First-principles data

the reaction cyclo[C(CH(CH3)2)CH2CH2CH(CH3)CHCH]* → cyclo[C(CH(CH3)2)CH2CH2C(CH3)CHCH]* + H* on Ru(10-11) by r2SCAN+rVV10//rev-vdW-DF2 (remark: the same calculation in rev-vdW-DF2 missed its lab check) -> activation energy from the adsorbed reactant 0.15 eV